Calculated properties

crystal; system; functional; remark; result
amorphous oxide of Ga and Zn in the atomic ratio 2:1; "O atom (bonded to 2 Ga and 1 Zn; 1.60 Å from the defect) at an O vacancy (charge 0; the missing O was bonded to 3 Ga; nearest metals Ga at 1.4 Å, Ga at 2.2 Å, Ga at 2.8 Å, Zn at 3.3 Å and Ga at 3.3 Å)"; HSE06 on r²SCAN geometries; "such values missed their lab check; a learned potential made the glass"; ¹⁷O quadrupole coupling C_Q (eQV_zz/h) 5.31 MHz
amorphous In-Ga-Zn oxide (In:Ga:Zn = 3:2:1); "O atom (bonded to 1 In and 2 Ga; to 2 In and 2 Ga without the defect; 2.63 Å from the defect) at interstitial H (charge +1; as a hydroxyl; nearest metals Ga at 2.4 Å, Zn at 2.4 Å, Zn at 2.6 Å, In at 2.6 Å and In at 2.7 Å)"; r²SCAN; "such values missed their lab check; a learned potential made the glass"; "¹⁷O quadrupole coupling C_Q (eQV_zz/h) 5.07 MHz; asymmetry η_Q of the quadrupole coupling tensor 0.71"
amorphous InGaZnO_x (In/Ga/Zn molar ratio 2/1/3); "O atom (bonded to 2 In, 1 Ga and 1 Zn; 3.98 Å from the defect) at interstitial H (charge -1; as a hydroxyl; nearest metals Zn at 2.2 Å, In at 2.4 Å, In at 2.6 Å, Zn at 2.7 Å and Zn at 2.8 Å)"; r²SCAN; "such values missed their lab check; a learned potential made the glass; it may ionize in a larger cell; metals trap two of the electrons, and in HSE06 such forms are almost never as stable as charge +1"; "¹⁷O quadrupole coupling C_Q (eQV_zz/h) 3.30 MHz; asymmetry η_Q of the quadrupole coupling tensor 0.33"
amorphous oxide of In and Zn in the atomic ratio 1:2; "O atom (bonded to 1 In and 3 Zn; to 1 In and 4 Zn without the defect; 3.60 Å from the defect) at interstitial H (charge -1; as a hydroxyl; nearest metals Zn at 2.4 Å, Zn at 2.5 Å, Zn at 2.5 Å, Zn at 2.5 Å and In at 3.1 Å)"; r²SCAN; "such values missed their lab check; a learned potential made the glass; it may ionize in a larger cell; metals trap two of the electrons, and in HSE06 such forms are almost never as stable as charge +1; includes a lasting rearrangement of the glass"; "¹⁷O quadrupole coupling C_Q (eQV_zz/h) -2.11 MHz; asymmetry η_Q of the quadrupole coupling tensor 0.50"